Computed values

## gas-phase dissociation AlMe3(NMe3)⁺ → AlMe3⁺ + NMe3
ωB97M-V//ωB97X-D3(BJ) results
remark: not checked against measurements
E<sub>diss</sub> at 0 K: 2.24 eV

## reaction GeClBr⁺(g) → GeBr⁺(g) + Cl(g)
ωB97M-V//ωB97X-D3(BJ) results
remark: not checked against measurements
E<sub>diss</sub> at 0 K: 1.41 eV

## the gas-phase dissociation RuBr2(CO)2⁺ → RuBr(CO)2⁺ + Br
ωB97M-V//ωB97X-D3(BJ) results
remark: not checked against measurements; a ground state's spin is unsure
E<sub>diss</sub> at 0 K: 1.82 eV

## the gas-phase dissociation SnMeF2⁻ → SnMeF⁻ + F
ωB97M-V//ωB97X-D3(BJ) results
remark: not checked against measurements
E<sub>diss</sub> at 0 K: 5.54 eV

## gas-phase dissociation Cu(OH)(dmap)⁺ → Cu(dmap) + OH⁺, dmap: 1-dimethylamino-2-propoxo
ωB97M-V//ωB97X-D3(BJ) results
remark: not checked against measurements; a ground state's spin is unsure; the ion is at best metastable
E<sub>diss</sub> at 0 K: 8.00 eV

## WSF⁻ formation by gas-phase elimination of atomic F from WSF<sub>2</sub>⁻
ωB97M-V//ωB97X-D3(BJ) results
remark: not checked against measurements; a ground state's spin is unsure
E<sub>diss</sub> at 0 K: 5.69 eV

## gas-phase dissociation Se(NMe2)2⁺ → Se(NMe2)⁺ + NMe2
ωB97M-V//ωB97X-D3(BJ) results
remark: not checked against measurements
E<sub>diss</sub> at 0 K: 2.27 eV

## the gas-phase dissociation FeBr(CO)2⁺ → FeBr(CO)⁺ + CO
ωB97M-V//ωB97X-D3(BJ) results
remark: not checked against measurements
E<sub>diss</sub> at 0 K: 1.05 eV

## the gas-phase dissociation SeI⁺ → Se + I⁺
ωB97M-V//ωB97X-D3(BJ) results
remark: not checked against measurements
E<sub>diss</sub> at 0 K: 3.35 eV

## gas-phase dissociation Ir(hfac)(C2H4)2⁻ → Ir(C2H4)2 + hfac⁻, hfac: hexafluoroacetylacetonato
ωB97M-V//ωB97X-D3(BJ) results
remark: not checked against measurements
E<sub>diss</sub> at 0 K: 1.84 eV

## gas-phase dissociation ZrH(NHMe)3⁻ → ZrH(NHMe)2 + NHMe⁻
ωB97M-V//ωB97X-D3(BJ) results
remark: not checked against measurements; the ion is at best metastable
E<sub>diss</sub> at 0 K: 3.45 eV

## gas-phase dissociation Ta(NtBu)(OH)⁻ → Ta(NtBu)⁻ + OH
ωB97M-V//ωB97X-D3(BJ) results
remark: not checked against measurements
E<sub>diss</sub> at 0 K: 5.67 eV

## gas-phase dissociation GeMeI⁻ → GeMe + I⁻
ωB97M-V//ωB97X-D3(BJ) results
remark: not checked against measurements
E<sub>diss</sub> at 0 K: 1.14 eV

## SnBr⁻ formation by gas-phase elimination of atomic Cl from SnClBr⁻
ωB97M-V//ωB97X-D3(BJ) results
remark: not checked against measurements
E<sub>diss</sub> at 0 K: 4.17 eV

## the gas-phase dissociation TaCl3(NEtMe)⁻ → TaCl3⁻ + NEtMe
ωB97M-V//ωB97X-D3(BJ) results
remark: not checked against measurements; a ground state's spin is unsure; spin-contaminated
E<sub>diss</sub> at 0 K: 3.59 eV

## the gas-phase dissociation Fe(CO)(NO)2⁻ → Fe(NO)2⁻ + CO
ωB97M-V//ωB97X-D3(BJ) results
remark: not checked against measurements; spin-contaminated
E<sub>diss</sub> at 0 K: 1.29 eV